formula, system, functional, result
"second intermediate in the aqueous cleavage of the Si-Si bond of SiH(OH)-Si on an edge of a ten-atom cage cut from silicon and capped with H, as on a (100) face (a cluster model of silicon) by OH⁻", "3 further explicit waters, etchant at 1 mol/L, associative path; at this point: with the bond broken and a new group on the center", B3LYP-D4/C-PCM, silicon–silicon separation along the bond to the leaving group 4.359 Å
transition state in the aqueous oxidation of the Si-Si bond of Si(SiH3)(OH)2-SiH3 (a cluster model of silicon) by H2SO5, "3 further explicit waters, etchant at 1 mol/L, its parts already together, one-step oxidation; at this point: 2 Si-O bonds form, Si-Si breaks, O-O breaks and H transfer", B3LYP-D4/C-PCM, silicon–silicon separation along the bond to the leaving group 2.467 Å; unsigned wavenumber of the imaginary mode 582 1/cm; length of the partially formed Si-O bond 2.702 Å; angle between the forming bond and the leaving-group bond 49 degrees
"second transition state in the aqueous oxidation of the Si-Si bond of Si(OH)-Si at a corner of a ten-atom cage cut from silicon and capped with H, as on a (111) face (a cluster model of silicon) by HO2⁻", "3 further explicit waters, etchant at 1 mol/L, multistep oxidation; at this point: Si-O forms, Si-Si breaks, O-O breaks and H transfer", B3LYP-D4/C-PCM, silicon–silicon separation along the bond to the leaving group 2.559 Å; unsigned wavenumber of the imaginary mode 308 1/cm
second transition state in the aqueous cleavage of the Si-Si bond of SiH(SiH3)2-SiH3 (a cluster model of silicon) by water (helped by NH3), "3 further explicit waters, etchant at 1 mol/L, associative path; at this point: Si-Si breaks", B3LYP-D4/C-PCM, silicon–silicon separation along the bond to the leaving group 2.981 Å; unsigned wavenumber of the imaginary mode 73 1/cm
intermediate in the aqueous oxidation of the Si-Si bond of SiH2F-SiH3 (a cluster model of silicon) by peracetic acid, "3 further explicit waters, etchant at 1 mol/L, multistep oxidation; at this point: adduct", B3LYP-D4/C-PCM, silicon–silicon separation along the bond to the leaving group 2.350 Å; length of the new Si-O bond 2.051 Å; angle θ between the newly formed bond and the bond to the leaving group (LG) 86 degrees
second transition state in the aqueous cleavage of the Si-Si bond of Si(SiH3)(NH2)(OH)-SiH3 (a cluster model of silicon with nitrogen) by OH⁻, "3 further explicit waters, etchant at 1 mol/L, associative path; at this point: Si-Si breaks", B3LYP-D4/C-PCM, silicon–silicon separation along the bond to the leaving group 3.042 Å; unsigned wavenumber of the imaginary mode 96 1/cm
second transition state in the aqueous oxidation of the Si-Si bond of SiH2(OH)-SiH(SiH3)2 (a cluster model of silicon) by HO2⁻, "3 further explicit waters, etchant at 1 mol/L, multistep oxidation; at this point: Si-O forms, Si-Si breaks, O-O breaks and H transfer", B3LYP-D4/C-PCM, silicon–silicon separation along the bond to the leaving group 2.517 Å; unsigned wavenumber of the imaginary mode 235 1/cm
the first transition state in the aqueous cleavage of the Si-Si bond of SiF3-SiH3 (a cluster model of silicon) by HF, "3 further explicit waters, etchant at 1 mol/L, associative path; at this point: Si-F forms and 2 H transfers", B3LYP-D4/C-PCM, silicon–silicon separation along the bond to the leaving group 2.328 Å; unsigned wavenumber of the imaginary mode 90 1/cm; length of the partially formed Si-F bond 2.558 Å; angle between the forming bond and the leaving-group bond 72 degrees
the first intermediate in the aqueous cleavage of the Si-Si bond of Si(OSiH3)3-SiH3 (a cluster model of silicon under its native oxide) by water, "3 further explicit waters, in pure water, associative path; at this point: adduct", B3LYP-D4/C-PCM, silicon–silicon separation along the bond to the leaving group 2.350 Å
second intermediate in the aqueous cleavage of the Si-Si bond of SiH2(OH)-Si(SiH3)(GeH3)2 (a cluster model of SiGe) by HF2⁻, "3 further explicit waters, etchant at 1 mol/L, associative path; at this point: with the bond broken and a new group on the center", B3LYP-D4/C-PCM, silicon–silicon separation along the bond to the leaving group 4.783 Å; length of the new Si-F bond 1.631 Å; angle θ between the newly formed bond and the bond to the leaving group (LG) 143 degrees
the second intermediate in the aqueous cleavage of the Si-Si bond of Si(SiH3)2(OH)-SiH3 (a cluster model of silicon) by OH⁻, "1 further explicit water, etchant at 1 mol/L, associative path; at this point: with the bond broken and a new group on the center", B3LYP-D4/C-PCM, silicon–silicon separation along the bond to the leaving group 4.029 Å
first transition state in the aqueous cleavage of the Si-Si bond of Si(OSiH3)2(SiH3)-SiH3 (a cluster model of silicon under its native oxide) by HF2⁻, "3 further explicit waters, etchant at 1 mol/L, associative path; at this point: Si-F forms", B3LYP-D4/C-PCM, silicon–silicon separation along the bond to the leaving group 2.344 Å; unsigned wavenumber of the imaginary mode 42 1/cm; length of the partially formed Si-F bond 2.233 Å; angle between the forming bond and the leaving-group bond 77 degrees
"the intermediate in the aqueous cleavage of the Si-Si bond of SiHF-Si on an edge of a ten-atom cage cut from silicon and capped with H, as on a (100) face (a cluster model of silicon) by HF2⁻", "3 further explicit waters, etchant at 1 mol/L, associative path; at this point: adduct", B3LYP-D4/C-PCM, silicon–silicon separation along the bond to the leaving group 2.356 Å
the gas-phase silylation SiCl(CH3)3 + SiH4 → CH3SiCl(CH3)SiH3 + CH4, -, ωB97X-D3(BJ), Si-Si distance (new bond in the first product) 2.33 Å; Si-Si Mayer bond order (new bond in the first product) 0.93; Hirshfeld charge q(Si) at the first product's reaction site 0.29 e; new H–C bond length in the second product 1.10 Å; MBO of the newly formed H–C bond in product 2 1.00
first transition state in the aqueous cleavage of the Si-Si bond of Si(OH)3-SiH3 (a cluster model of silicon) by HF, "1 further explicit water, etchant at 1 mol/L, associative path; at this point: Si-F forms and 2 H transfers", B3LYP-D4/C-PCM, silicon–silicon separation along the bond to the leaving group 2.338 Å; unsigned wavenumber of the imaginary mode 158 1/cm; length of the partially formed Si-F bond 1.982 Å; angle between the forming bond and the leaving-group bond 81 degrees
third transition state in the aqueous cleavage of the Si-Si bond of Si(SiH3)2(OH)-SiH3 (a cluster model of silicon) by HF, "6 further explicit waters, etchant at 1 mol/L, associative path; at this point: H transfer", B3LYP-D4/C-PCM, silicon–silicon separation along the bond to the leaving group 4.081 Å; unsigned wavenumber of the imaginary mode 549 1/cm